According to HSE12s, tetragonal Sr<sub>2</sub>AlO<sub>3</sub>H [I4mm] (at p = 12 GPa) has a theoretical band gap E<sub>g</sub> of 5.6 eV.

At the GGA-PBEsol level, BaTiF6 [Fm-3m] (remark: without LO-TO splitting) shows an ω<sub>max</sub>(Γ) of 621 cm⁻¹.

At the r2SCAN-L level, rhombohedral AlZn<sub>3</sub> [R-3m] ((0001)-plane biaxial strain: -3%) shows a theoretical band gap E<sub>g</sub> of 0.0 eV.

At the GGA-PBEsol level, orthorhombic CoB [Pnma] (remark: without LO-TO splitting) shows an ω<sub>max</sub>(Γ) of 721 cm⁻¹.

According to GFN1-xTB (tight binding), orthorhombic B<sub>4</sub>P<sub>2</sub>AsSb [Pmm2] has a CBM effective mass of 0.49 m0.

According to MACE-MPA-0+D3(BJ) (machine-learned potential), rhombohedral BiAlSe<sub>3</sub> [R3m] has an atomic volume of 24 Å³/atom.

According to r2SCAN meta-GGA, orthorhombic MgPb<sub>2</sub>S<sub>3</sub> [Immm] has a theoretical smallest direct gap of 1.631 eV.

At the GGA-PBEsol level, GaAl4N5 [Immm] (at 6 GPa) (remark: without LO-TO splitting) shows an ω<sub>max</sub>(Γ) of 789 cm⁻¹.

At the SevenNet-0 (machine-learned potential) level, tetragonal Ti<sub>4</sub>RhAu<sub>3</sub> [I4/mmm] shows a c<sub>11</sub> of 125.5 GPa, a c<sub>12</sub> of 154.7 GPa, a c<sub>13</sub> of 150.8 GPa, a c<sub>33</sub> of 220.2 GPa and a c<sub>44</sub> of 45.16 GPa.

At the rMS-RPBEl level, monoclinic Sr<sub>2</sub>Zn<sub>4</sub>AlInSi<sub>2</sub> [C2] shows a ΔE<sub>f</sub> of -0.3 eV atom⁻¹.

At the GGA-PBEsol level, monoclinic ZnIn<sub>2</sub>O<sub>2</sub>Se<sub>2</sub> [C2] shows a bulk modulus B<sub>0</sub> of 48 GPa.

According to r2SCAN meta-GGA, orthorhombic W<sub>4</sub>TiC<sub>5</sub> [Amm2] has a resistivity ρ at 300 K of 67 uOhm cm.